formula & symmetry & case & functional & remark & result & lab value \\
\hline
h-ZrRuP & - & biaxially strained by -0.5% in the (11$\bar{2}$0) plane & PET-OMAD-S (machine-learned potential) & - & atomic volume 15 Å³ per atom & - \\
Ge1 Se1 Te1 & - & 2D sheet, biaxial in-plane strain ε = -1% & DFT-r2SCAN & without LO-TO splitting & highest phonon wavenumber at q = 0 (without LO–TO splitting) 248 cm^-1 & - \\
Co1 Ni1 Si2 & P2$_1$ & biaxially strained by +1.2% in the (010) plane & BLYP & - & calculated band-gap energy 0.0 eV & - \\
Cr1 F6 & R$\bar{3}$ & under 2 GPa & rev-vdW-DF2 & - & calculated minimum direct energy gap 1.782 eV & - \\
Ba3 Fe1 O9 Ta2 & P$\bar{3}$m1 & +3% biaxial strain in (0001), no Poisson relaxation & r2SCAN+rVV10 & doubtful: the cells may be in different spin or electronic states, so their differences needn't come from the stated change & maximum atom-resolved spin moment 3.640 μB; energy relative to the unstrained structure 16.80 meV per atom; mean biaxial stress (tension positive) 8.541 GPa & - \\
Br6 Ga1 W1 & F$\bar{4}$3m & using the WGaCl$_6$ cell parameters & PBEsol+SOC & - & density of states N(E) averaged over approximately E$_F$ ± 0.2 eV 0.592 states/eV per atom & - \\
Cd1 Ga4 S1 Sb4 & R3m & +1.6% uniaxial deformation along [11$\bar{2}$0] & WC & - & atomic volume 29 Å³ per atom & - \\
YFeGa & P4/nmm & +1% biaxial strain in the (110) plane & DFT-PBEsol & - & density of states N(E) averaged over approximately E$_F$ ± 0.2 eV 0.815 states/eV per atom; energy relative to the unstrained structure 1.849 meV per atom; mean biaxial stress (tension positive) 1.771 GPa & - \\
Co1 Rh3 Sc2 Sn2 & Fmmm & +1.5% uniaxial deformation along [100] & DFT-PBEsol & - & atomic volume 16 Å³ per atom & - \\
Cr1 Cu1 O4 & Cmcm & +1.6% uniaxial deformation along [100] & DFT-HSE06 & - & maximum atom-resolved spin moment 0.778 μB & - \\
Al1 Fe2 Ti1 & P4/mmm & -2.25% biaxial strain in (100), no Poisson relaxation & DFT-PBEsol & without LO-TO splitting & highest phonon wavenumber at q = 0 (without LO–TO splitting) 407 cm^-1 & - \\
C1 O2 & Pnma & optimized starting from the Pna2_1 phase & SCAN & doubtful: it includes the strain energy of another functional's geometry & total-energy difference E − E_Pnma -0.03 meV per atom & - \\
chalcopyrite ZnGeAs$_2$ & - & +1.6% uniaxial deformation along [100] & r2SCAN0 & - & calculated band-gap energy 1.7 eV & unstrained ZnGeAs2 (chalcopyrite, I-42d): band gap 1.15 eV (at Γ) \\
Cl3 I1 O8 Rb4 & Imm2 & +1% uniaxial deformation along [010] & DFT-r2SCAN & - & harmonic average of the effective mass of holes over crystal directions 1.774 m₀; energy relative to the unstrained structure 0.088 meV per atom; uniaxial stress σ (positive in tension) 0.269 GPa & - \\
Al2 Bi2 Ca1 & P6$_3$/mmc & - & DFT-r2SCAN & - & atomic volume 30 Å³ per atom & - \\
Ge3 Si4 Sn1 & Pmm2 & +4.5% biaxial strain in (010), no Poisson relaxation & DFT-r2SCAN & doubtful: the gap is so narrow that the bands may be crossed or inverted & calculated minimum direct energy gap 0.372 eV & - \\
Hf1 Si4 Ti1 Zr4 & P4/m & biaxially strained by -1% in the (001) plane & HSE03 & - & density of states N(E) averaged over approximately E$_F$ ± 0.2 eV 0.707 states/eV per atom; energy relative to the unstrained structure 3.481 meV per atom; mean biaxial stress (tension positive) -2.964 GPa & - \\
Ag1 In1 Se4 Si1 & I$\bar{4}$ & - & r2SCAN-L & - & m$_e$* 0.20 m₀ & - \\
C4 Hf1 Mo1 Si2 & P3m1 & using the TiMoSi$_2$C$_4$ cell parameters & r2SCAN+SOC & - & density of states N(E) averaged over approximately E$_F$ ± 0.2 eV 0.245 states/eV per atom & - \\
ZnFe2Se4 & C2/m & - & DFT-r2SCAN & doubtful: the cell isn't fully relaxed & atomic volume 20 Å³ per atom & - \\
cubic LaFeO$_3$ & Pm$\bar{3}$m & - & optB88-vdW+U+SOC & - & magnetic moment per atom 1.0 μB/atom & LaFeO3 (orthorhombic perovskite, Pnma): saturation moment per atom 0.0088 μB (single crystal, in a saturating field, weak ferromagnetic moment of canted antiferromagnet) \\
Co2 Ni1 & Fd$\bar{3}$m & - & BEEF-vdW & - & atomic volume 12 Å³ per atom & - \\
Al2 O5 Sr2 & P4/mmm & - & DFT-PBEsol & - & lowest optical-branch frequency at the BZ center (negative for an imaginary mode) 129.7 cm^-1; energy at which optical absorption first reaches 10 per micrometre 4.365 eV; spectral reflectance at 589 nm 11.64 %; RI at 589 nm 2.035; 589 nm extinction coefficient 0.000; RI at 193 nm 2.314 & - \\
As1 B1 In1 Sb1 & P4/mmm & - & DFT-r2SCAN & - & stiffness matrix element C13 28.56 GPa; stiffness matrix element C33 124.1 GPa; stiffness matrix element C44 14.69 GPa; ν (Hill average) 0.302; longitudinal acoustic velocity (polycrystalline average) 4.332 km/s; S-wave velocity of the polycrystalline material 2.306 km/s & - \\
Ga3Al5P7As & R3m & - & MACE-MPA-0 (machine-learned potential) & - & lowest optical-branch frequency at the BZ center (negative for an imaginary mode) 41.32 cm^-1 & - \\
Fe1 Ge1 Mn1 Rh1 & F$\bar{4}$3m & -2.4% biaxial strain in (111), no Poisson relaxation & DFT (LDA) & - & density of states N(E) averaged over approximately E$_F$ ± 0.2 eV 0.590 states/eV per atom; mean magnitude of the group velocity on the Fermi surface 1.810 10⁵ m/s; spin polarisation near the Fermi level 93.69 %; maximum atom-resolved spin moment 2.776 μB; magnetocrystalline anisotropy energy E$_{MCA}$ (positive favors an easy axis) -0.017 meV per atom; K$_{MCA}$ (> 0 for an easy axis) -0.229 MJ/m³ & - \\
Hf1 Ta1 Zr1 & P3m1 & - & DFT-PBEsol & - & heat of formation 0.1 eV atom⁻¹ & - \\
B1 Mo1 & I4$_1$/amd & +1% uniaxial deformation along [001] & HSEsol & - & density of states N(E) averaged over approximately E$_F$ ± 0.2 eV 0.262 states/eV per atom; energy relative to the unstrained structure 1.627 meV per atom; uniaxial stress σ (positive in tension) 5.277 GPa & - \\
Ti2CrIr2CuGa2 & P-4m2 & +0.5% uniaxial strain along [100] & DFT-PBEsol & - & magnetic moment per atom 0.1 μB/atom & - \\
B2 Ba2 Co1 O6 & R$\bar{3}$m & biaxially strained by +3.6% in the (0001) plane & DFT-r2SCAN & - & spin polarisation near the Fermi level -100 %; maximum atom-resolved spin moment 2.685 μB; mean biaxial stress (tension positive) 9.880 GPa & - \\
Hf1 P1 Se1 & Immm & - & DFT-PBEsol & - & atomic volume 18 Å³ per atom & - \\
Ag1 Ba1 O4 P1 & I$\bar{4}$ & - & DFT-r2SCAN & - & m$_e$* 0.56 m₀ & - \\